{"compound": "La3Fe2Al3", "space_group": "C2/m, No. 12", "method": "r²SCAN", "ρ × λ (worst axis) [×10⁻¹⁶ Ω m²]": 35.0, "degree of spin polarization of the current [%]": -14}
{"compound": "Bi6MgO4(PO4)4", "space_group": "P-1, No. 2", "method": "r²SCAN", "computed minimum direct energy gap [eV]": 4.06, "computed Eg (with SOC) [eV]": 3.46}
{"compound": "Li6Bi2O7", "space_group": "P21/c, No. 14", "method": "r²SCAN", "principal EFG component Vzz at the Bi site [×10²¹ V/m²]": -18.7, "EFG asymmetry parameter η at the Bi site": 0.21, "magnitude of the Bi quadrupole coupling constant [MHz]": 191, "highest NQR transition frequency for Bi [MHz]": 31.7}
{"compound": "Li8HfO6", "space_group": "R-3, No. 148", "method": "r²SCAN", "me* [m_0]": 2.10}
{"compound": "MnCu2Zn", "space_group": "Pmn21, No. 31", "method": "r²SCAN", "net spin moment [μB per atom]": 0.00}
{"compound": "Mn2Zn5", "space_group": "C2/c, No. 15", "method": "r²SCAN", "principal EFG component Vzz at the Mn site [×10²¹ V/m²]": 1.42, "EFG asymmetry parameter η at the Mn site": 0.36, "magnitude of the Mn quadrupole coupling constant [MHz]": 11.3, "highest NQR transition frequency for Mn [MHz]": 3.31}
{"compound": "Ca2PbCl6", "space_group": "P-31m", "method": "r2SCAN+rVV10", "E_hull [meV per atom]": 36, "atomization energy per atom [eV per atom]": 4.04, "ρ_calc [g/cm³]": 3.21, "formation energy with SOC [eV per atom]": -2.288}
{"compound": "Cd2Si2AsP3", "space_group": "C2, No. 5", "method": "HSE", "computed band gap [eV]": 1.91}
{"compound": "KCeF5", "space_group": "Immm, No. 71", "method": "r2SCAN shifted to the HSE06 gap", "n (E ∥ a, λ = 589 nm)": 1.37, "refractive index along the b axis at 589 nm": 1.44, "refractive index along the c axis at 589 nm": 1.45}
{"compound": "Hf2Ir5Sn", "space_group": "Pbam, No. 55", "system": "119Sn Mössbauer spectrum", "method": "r²SCAN", "Sn isomer shift δ (vs. CaSnO3 or SnO2) [mm/s]": 1.17, "quadrupole splitting (QS) at the Sn site [mm/s]": 0.49, "principal EFG component Vzz at the Sn site [×10²¹ V/m²]": 5.12, "EFG asymmetry parameter η at the Sn site": 0.98}
{"compound": "C13H11ClO3S", "space_group": "P-1, No. 2", "method": "r2SCAN+SOC", "spin-orbit-induced spin splitting in the valence band [meV]": 0.00, "linear spin-splitting coefficient for holes [eV Å]": 0.00, "conduction-band spin splitting [meV]": 0.00, "conduction band spin splitting parameter αc [eV Å]": 0.00}
{"compound": "KTiBr3", "space_group": "P1, No. 1", "method": "r2SCAN+U+rVV10", "Ti–Br nearest-neighbor distance [Å]": 2.68, "K–Br nearest-neighbor distance [Å]": 3.30}